DFT results

Calculations on ordered Mg0.75Hg0.25S in P-43m with r²SCAN+rVV10 yield an energy of formation of -1.28 eV/atom.
With r²SCAN+rVV10, we obtain for GaMg2CuS4 in I-42m an energy of formation of -1.16 eV/atom.
With PBE0, we obtain for PdCaF4 in I4/mcm an energy of formation of -2.77 eV/atom.
Calculations on Sr4LaO(BO3)3 in Cm with DFT (r2SCAN) yield an energy of formation of -3.17 eV/atom.
Calculations on chalcopyrite CuInSe2 in I-42d with HSEsol yield an energy of formation of -0.59 eV/atom. As measured, it has a formation enthalpy of -200 kJ/mol.
With r²SCAN+rVV10, we obtain for In2TeSe2 in Cc an energy of formation of -0.58 eV/atom.
With r²SCAN+rVV10, we obtain for ScAuAl in P-62c an energy of formation of -0.82 eV/atom.
Calculations on Zn5Sr in Pnma with DFT (r2SCAN) yield an energy of formation of -0.26 eV/atom.
With r²SCAN+rVV10, we obtain for Nd2SiS in I41/amd an energy of formation of -1.61 eV/atom.
With DFT (r2SCAN), we obtain for Sr2Ag6In in P-3m1 an energy of formation of -0.24 eV/atom.
With r²SCAN+rVV10, we obtain for alpha-ferric oxide an energy of formation of -1.73 eV/atom. In experiments on it, the formation enthalpy is -824.2 kJ/mol, or -1.708 eV/atom (α, 298 K).
Calculations on Hf4ZrC5 in I4/m with DFT (PBEsol) yield an energy of formation of -0.98 eV/atom.
With r²SCAN+rVV10, we obtain for BaSiN2 in Cmce an energy of formation of -1.45 eV/atom.
Calculations on Ag16In15RuTe24Se8 in P1 with r²SCAN+rVV10 yield an energy of formation of -0.32 eV/atom.
With DFT (r2SCAN), we obtain for ZnSc2N in P63/mmc an energy of formation of -1.13 eV/atom.
With r²SCAN+rVV10, we obtain for Pr3Si2S8Cl in C2/c an energy of formation of -1.80 eV/atom.
With r²SCANh, we obtain for MgGeP2 in I-42d an energy of formation of -0.41 eV/atom.
Calculations on Co4Gd3Ge4 in Immm with DFT (r2SCAN) yield an energy of formation of -0.53 eV/atom.
With DFT (r2SCAN), we obtain for FeCo6Ga5 in P-3m1 an energy of formation of -0.20 eV/atom.
Calculations on Mg4YPr in F-43m with DFT (r2SCAN) yield an energy of formation of -0.12 eV/atom.
With hybrid DFT (HSE06), we obtain for TlScS2 in R-3m an energy of formation of -1.53 eV/atom.
Calculations on GaCsTe2 in C2/c with r²SCAN+rVV10 yield an energy of formation of -0.87 eV/atom.
Calculations on ZnPtHf in Cmcm with DFT (PBEsol) yield an energy of formation of -0.83 eV/atom.
Calculations on Na2Mo2O7 in P-1 with DFT (r2SCAN) yield an energy of formation of -2.18 eV/atom. Experimentally, Na2Mo2O7 (Cmce) has a formation enthalpy of -2245.1 kJ/mol (298 K).